Computed values

formula & symmetry & functional & result \\
\hline
CaTiF$_6$ & R-3, no. 148 & DFT-r2SCAN & occupation n_3d per Ti atom 1.7; normalized first moment of the occupied Ti 3d projected density of states about the VBM -2.39 eV; occupation n_2p per F atom 5.6; normalized first moment of the occupied F 2p projected density of states about the VBM -1.18 eV \\
KHg$_2$RhF$_8$ & P2/m, no. 10 & r2SCAN shifted to the HSE06 gap & n(0) 1.77; high-frequency dielectric constant ε$_∞$ 3.12; refractive index n (λ = 589 nm) 1.82; long-wavelength refractive-index anisotropy 0.151; birefringence value (Δn) at λ = 589 nm 0.199; threshold energy for direct absorption of 1 per micrometer 2.95 eV \\
CeCsF6K2 & R3, #146 & DFT-HSE06 & calculated min. direct gap 3.80 eV \\
MgHfPd & P4/nmm, no. 129 & DFT-r2SCAN & mean imaginary dielectric constant ε₂ due to interband transitions at wavelengths of 800 to 2500 nm 22 \\
Ca$_2$MgZn$_3$Sn$_4$ & P-4m2, no. 115 & DFT-r2SCAN & interband contribution to ε$_2$ at 3 eV 22; interband contribution to ε$_2$ at 5 eV 5.2 \\
KIrP & P4/nmm, no. 129 & r2SCAN+rVV10 & fraction of daylight transmitted by a 10-nm-thick film 60 %; hyperbolic bandwidth 0.37 eV; mean imaginary dielectric constant ε₂ due to interband transitions at wavelengths of 800 to 2500 nm 9.2 \\
Y8Te3Se3S & R-3m & r2SCAN+rVV10 & interband contribution to ε$_2$ at 3 eV 4.2; interband contribution to ε$_2$ at 5 eV 5.1 \\
Fe$_6$CoIr$_5$ & Immm, no. 71 & DFT-r2SCAN & cell volume per atom 13.3 Å3/atom \\
GdMgPt & P-62m, no. 189 & DFT-r2SCAN & Gd local moment 7.17 μ_B \\
Mg$_2$HfTiN$_4$ & P2/m, no. 10 & DFT-r2SCAN & cell volume per atom 10.5 Å3/atom \\
C$_{10}$H$_{10}$N$_4$PtS$_4$ & P-1, no. 2 & r2SCAN+rVV10 & effective electron mass at 13° to the [1−10] direction 3.8 m₀; CB effective mass m$_e$* at 26° from the a* direction 6.5 m₀; effective electron mass at 4° to the ab-plane normal 22 m₀ \\
ThAs2 & Pnma & DFT-r2SCAN & mean net atomic charge of Th from Bader analysis 1.96 e; mean net atomic charge of As from Bader analysis -0.98 e \\